zinc-blende GaAs (space group F-43m), (110) surface, 12.2 Å film; GGA-PBE; electron affinity 4.1 eV [expt.: electron affinity 4.07 eV (single crystal, (110) face, photoelectric threshold minus gap)]
CdO4Zn3 (space group P3m1, #156), (11-20) surface plane, 8.4 Å film; r²SCAN+D3(BJ); electron affinity 4.7 eV